{"formula": "rhombohedral PbTiCl₆", "sg": "R3", "case": "free-standing 2D crystal, thickness of 2 layers", "xc": "LDA", "cleavage energy [J/m²]": 0.2}
{"formula": "trigonal MgSn₂Br₆", "sg": "P-31m", "case": "(10-10) surface plane, slab thickness = 18.2 Å", "xc": "vdW-DF-C09", "ionization energy [eV]": 5.6}
{"formula": "trigonal InAl₂Sb₃", "sg": "P3m1", "case": "neutral missing Sb atom (v_Sb) (next to 4 Al), 24-atom supercell", "xc": "GGA-PBE", "average outward relaxation of the first-neighbor shell around the defect [Å]": 0.207, "maximum atomic displacement in the host lattice [Å]": 1.006}
{"formula": "monoclinic Sn₄Se₅S₃", "sg": "Cm", "case": "free-standing 2D crystal, thickness of 2 layers", "xc": "PET-MAD-S 1.6+D3(BJ) (machine-learned potential)", "cleavage energy [J/m²]": 0.3}